formula & symmetry & functional & result \\
\hline
Ba₂MgH₂S₂ & I4/mmm & HSE06 & net spin moment 0.0 μB/atom \\
TlBH₄ & F-43m & HSE06 & calculated band gap E_g 4.8 eV \\